[r2SCAN meta-GGA] lithium aluminum diselenide (#8): energy at which optical absorption first reaches 10 per micrometre = 3.689 eV, reflectivity at 589 nm = 16.78 %, real part of the complex refractive index at 589 nm = 2.387, k (589 nm) = 0.017, real part of the complex refractive index at 193 nm = 2.404, k (193 nm) = 1.564
[mBJ] WAlO4 (#12): energy at which optical absorption first reaches 10 per micrometre = 3.603 eV, reflectivity at 589 nm = 17.48 %, real part of the complex refractive index at 589 nm = 2.436, k (589 nm) = 0.046, real part of the complex refractive index at 193 nm = 1.635, k (193 nm) = 0.714
[PBE0-1/3] Ag2MnSeO6 (#146), using the Ag2MnTeO6 cell parameters: energy at which optical absorption first reaches 10 per micrometre = 4.184 eV, reflectivity at 589 nm = 15.06 %, real part of the complex refractive index at 589 nm = 2.268, k (589 nm) = 0.000, real part of the complex refractive index at 193 nm = 2.096, k (193 nm) = 1.051
[r2SCAN meta-GGA] ordered Cs0.5Rb0.5IO3 (#6), using the CsKI2O6 cell parameters: energy at which optical absorption first reaches 10 per micrometre = 3.891 eV, reflectivity at 589 nm = 11.31 %, real part of the complex refractive index at 589 nm = 2.013, k (589 nm) = 0.000, real part of the complex refractive index at 193 nm = 1.828, k (193 nm) = 0.692
[HSE06 hybrid DFT] ordered Hf0.5Zr0.5SiC2 (#156), (0001) in-plane biaxial strain of +4.5%: energy at which optical absorption first reaches 10 per micrometre = 1.903 eV, reflectivity at 589 nm = 38.90 %, real part of the complex refractive index at 589 nm = 3.834, k (589 nm) = 1.315, real part of the complex refractive index at 193 nm = 2.624, k (193 nm) = 2.590
[GW (G0W0 from PBE)] ordered Al2Si1.5Ge0.5O7 (#166): energy at which optical absorption first reaches 10 per micrometre = 6.543 eV, reflectivity at 589 nm = 7.638 %, real part of the complex refractive index at 589 nm = 1.764, k (589 nm) = 0.000, real part of the complex refractive index at 193 nm = 2.015, k (193 nm) = 0.122
[DD-r2SCANH] NaYSSe (#160), [0001], [1-100] shear strain component = +1.5%: energy at which optical absorption first reaches 10 per micrometre = 4.396 eV, reflectivity at 589 nm = 15.26 %, real part of the complex refractive index at 589 nm = 2.282, k (589 nm) = 0.000, real part of the complex refractive index at 193 nm = 2.634, k (193 nm) = 0.918
[DFT (PBEsol)] Li2TaBiO6 (#146), [0001], [11-20] shear strain component = +3%: energy at which optical absorption first reaches 10 per micrometre = 2.201 eV, reflectivity at 589 nm = 28.42 %, real part of the complex refractive index at 589 nm = 3.255, k (589 nm) = 0.292, real part of the complex refractive index at 193 nm = 1.688, k (193 nm) = 1.213
[DFT (PBEsol)] MgPb3Se2Te2 (#65): energy at which optical absorption first reaches 10 per micrometre = 1.496 eV, reflectivity at 589 nm = 58.32 %, real part of the complex refractive index at 589 nm = 6.043, k (589 nm) = 2.898, real part of the complex refractive index at 193 nm = 1.380, k (193 nm) = 1.969
[r2SCAN meta-GGA] Pb3MoO6 (C2/m), -2% biaxial strain in the (001) plane: energy at which optical absorption first reaches 10 per micrometre = 2.331 eV, reflectivity at 589 nm = 29.81 %, real part of the complex refractive index at 589 nm = 3.396, k (589 nm) = 0.170, real part of the complex refractive index at 193 nm = 1.885, k (193 nm) = 1.242
[rev-vdW-DF2] carbon diselenide (#64): energy at which optical absorption first reaches 10 per micrometre = 2.181 eV, reflectivity at 589 nm = 34.63 %, real part of the complex refractive index at 589 nm = 3.847, k (589 nm) = 0.215, real part of the complex refractive index at 193 nm = 1.502, k (193 nm) = 0.320
[B3PW91] Sc2ZnGeO5 (#156): energy at which optical absorption first reaches 10 per micrometre = 4.021 eV, reflectivity at 589 nm = 15.69 %, real part of the complex refractive index at 589 nm = 2.312, k (589 nm) = 0.000, real part of the complex refractive index at 193 nm = 2.777, k (193 nm) = 1.067
[r2SCAN50] CuAlS2 (R3m): energy at which optical absorption first reaches 10 per micrometre = 6.242 eV, reflectivity at 589 nm = 15.00 %, real part of the complex refractive index at 589 nm = 2.264, k (589 nm) = 0.000, real part of the complex refractive index at 193 nm = 2.979, k (193 nm) = 0.173 [experimental value: CuAlS2 (chalcopyrite, I-42d): refractive index = 2.4]
[HSEsol] ordered Ga0.5Al0.5Sb0.5As0.5 (#25): energy at which optical absorption first reaches 10 per micrometre = 2.173 eV, reflectivity at 589 nm = 35.59 %, real part of the complex refractive index at 589 nm = 3.916, k (589 nm) = 0.393, real part of the complex refractive index at 193 nm = 1.190, k (193 nm) = 2.666
[evGW0@r2SCAN] ScBiO4 (Cmmm): energy at which optical absorption first reaches 10 per micrometre = 3.462 eV, reflectivity at 589 nm = 14.71 %, real part of the complex refractive index at 589 nm = 2.245, k (589 nm) = 0.001, real part of the complex refractive index at 193 nm = 2.201, k (193 nm) = 0.518
[r2SCAN meta-GGA] ordered PbS0.25Se0.5Te0.25 (#69): energy at which optical absorption first reaches 10 per micrometre = 1.661 eV, reflectivity at 589 nm = 53.37 %, real part of the complex refractive index at 589 nm = 5.756, real part of the complex refractive index at 193 nm = 0.856, k (193 nm) = 1.325
[MVS] bismuth selenide bromide (#11), using the BiSeI cell parameters: energy at which optical absorption first reaches 10 per micrometre = 3.244 eV, reflectivity at 589 nm = 20.94 %, real part of the complex refractive index at 589 nm = 2.687, k (589 nm) = 0.000, real part of the complex refractive index at 193 nm = 0.807, k (193 nm) = 2.202
[HSE12] C5N4 (R3c), +1% biaxial strain in the (11-20) plane: energy at which optical absorption first reaches 10 per micrometre = 8.414 eV, reflectivity at 589 nm = 5.819 %, real part of the complex refractive index at 589 nm = 1.636, k (589 nm) = 0.000, real part of the complex refractive index at 193 nm = 1.866, k (193 nm) = 0.000
[r2SCAN meta-GGA] LaSeH (#187): energy at which optical absorption first reaches 10 per micrometre = 3.289 eV, reflectivity at 589 nm = 24.05 %, real part of the complex refractive index at 589 nm = 2.924, k (589 nm) = 0.000, real part of the complex refractive index at 193 nm = 2.323, k (193 nm) = 2.457
[r2SCANh] sodium azide (#12): energy at which optical absorption first reaches 10 per micrometre = 5.955 eV, reflectivity at 589 nm = 7.671 %, real part of the complex refractive index at 589 nm = 1.766, k (589 nm) = 0.000, real part of the complex refractive index at 193 nm = 3.566, k (193 nm) = 1.057 [experimental value: NaN3 (R-3m): refractive index = 1.52 (along c)]
[evGW@r2SCAN] ZrSeTe (I212121): energy at which optical absorption first reaches 10 per micrometre = 3.000 eV, reflectivity at 589 nm = 20.68 %, real part of the complex refractive index at 589 nm = 2.668, k (589 nm) = 0.000, real part of the complex refractive index at 193 nm = 1.479, k (193 nm) = 1.718
[HSE06 hybrid DFT] AgSnTlS3 (#63), +1.6% biaxial strain in (001), no Poisson relaxation: energy at which optical absorption first reaches 10 per micrometre = 2.107 eV, reflectivity at 589 nm = 33.66 %, real part of the complex refractive index at 589 nm = 3.701, real part of the complex refractive index at 193 nm = 1.461, k (193 nm) = 1.881
[r2SCAN meta-GGA] Cu2ZnGeS4 (Ama2), -3% biaxial strain in the (001) plane: energy at which optical absorption first reaches 10 per micrometre = 1.867 eV, reflectivity at 589 nm = 27.39 %, real part of the complex refractive index at 589 nm = 3.050, k (589 nm) = 0.632, real part of the complex refractive index at 193 nm = 2.688, k (193 nm) = 1.633 [experimental value: unstrained Cu2ZnGeS4 (phase not stated): refractive index = 2.65 (at 886 nm, at photon energy 1.4 eV)]
[TASK] Rb2Ag2ZrSe4 (#21), under an applied pressure of 4 GPa: energy at which optical absorption first reaches 10 per micrometre = 3.286 eV, reflectivity at 589 nm = 16.81 %, real part of the complex refractive index at 589 nm = 2.390, k (589 nm) = 0.000, real part of the complex refractive index at 193 nm = 1.783, k (193 nm) = 0.670
[r2SCAN meta-GGA] SrHfPb2O6 (#216): energy at which optical absorption first reaches 10 per micrometre = 3.941 eV, reflectivity at 589 nm = 16.64 %, real part of the complex refractive index at 589 nm = 2.378, k (589 nm) = 0.000, real part of the complex refractive index at 193 nm = 1.919, k (193 nm) = 0.955
[DFT (PBEsol)] Hf2ZrSiO8 (#111): energy at which optical absorption first reaches 10 per micrometre = 5.273 eV, reflectivity at 589 nm = 14.33 %, real part of the complex refractive index at 589 nm = 2.218, k (589 nm) = 0.000, real part of the complex refractive index at 193 nm = 2.634
[r2SCAN meta-GGA] CaTiNb2O8 (#119), using the CaZrNb2O8 cell parameters: energy at which optical absorption first reaches 10 per micrometre = 2.878 eV, reflectivity at 589 nm = 18.44 %, real part of the complex refractive index at 589 nm = 2.505, k (589 nm) = 0.003, real part of the complex refractive index at 193 nm = 1.990, k (193 nm) = 1.296
[TASK] cubic nitrogen(IV) oxide (#204): energy at which optical absorption first reaches 10 per micrometre = 4.667 eV, reflectivity at 589 nm = 8.937 %, real part of the complex refractive index at 589 nm = 1.853, k (589 nm) = 0.000, real part of the complex refractive index at 193 nm = 0.470, k (193 nm) = 1.531
[HSE06 hybrid DFT] indium orthoniobate (#15), using the BiNbO4 cell parameters: energy at which optical absorption first reaches 10 per micrometre = 4.210 eV, reflectivity at 589 nm = 14.63 %, real part of the complex refractive index at 589 nm = 2.239, k (589 nm) = 0.000, real part of the complex refractive index at 193 nm = 2.328, k (193 nm) = 1.360
[r2SCAN meta-GGA] trilithium arsenate (#218), (001) in-plane biaxial strain of +1.5%: energy at which optical absorption first reaches 10 per micrometre = 5.611 eV, reflectivity at 589 nm = 7.147 %, real part of the complex refractive index at 589 nm = 1.730, k (589 nm) = 0.000, real part of the complex refractive index at 193 nm = 2.097, k (193 nm) = 0.324
[MS0] WSI4 (#2): energy at which optical absorption first reaches 10 per micrometre = 0.972 eV, reflectivity at 589 nm = 31.47 %, real part of the complex refractive index at 589 nm = 2.923, k (589 nm) = 1.293, real part of the complex refractive index at 193 nm = 1.564, k (193 nm) = 0.983
[DFT (PBEsol)] lanthanum pyrosilicate (#12), under an applied pressure of 10 GPa: energy at which optical absorption first reaches 10 per micrometre = 5.721 eV, reflectivity at 589 nm = 10.46 %, real part of the complex refractive index at 589 nm = 1.956, k (589 nm) = 0.000, real part of the complex refractive index at 193 nm = 2.394, k (193 nm) = 0.607 [experimental value: La2Si2O7 (phase not stated) at ambient pressure: refractive index = 1.762 (at 589 nm, greatest principal value)]